Computed values

| crystal | symmetry | case | method | median mean free path (MFP) of heat-conducting phonons [nm] | median group velocity v_g of the heat carriers [km/s] | median relaxation time of heat-carrying phonons [ps] |
|---|---|---|---|---|---|---|
| Al₂CO (aluminum monoxycarbide) | I4̄2d | absolute temperature 300 K | r2SCAN | 38 | 5.5 | 6.4 |
| NdMn2O5 | Pbam | at 600 K | r2SCAN+U | 48 | 3.4 | 11 |
| Mg2Ni2Ta2O9 | P-3c1 | at 300 K | r2SCAN+U | 83 | 3.3 | 20 |
| titanium platinum indium antimonide Ti₂Pt₂InSb | I4̄2d | absolute temperature 300 K | r2SCAN | 150 | 2.4 | 43 |